compound, symmetry, method, result
Y3Zn4Sn2, C2/m, r2SCAN, unscreened plasma energy of free electrons 2.87 eV; least unscreened plasma energy over polarisations 2.09 eV; lowest plasmon 13.57 eV; sunlight absorbed by an opaque piece 48 %; daylight through a 10 nm film 28 %; width of hyperbolic range 0.00 eV
Cu2AuGeS4, I-42m, r2SCAN, absorption of a small sphere in water (400 to 700 nm) 7.1 μm²/μm³; absorption of a small sphere in water (700 to 1350 nm) 14 μm²/μm³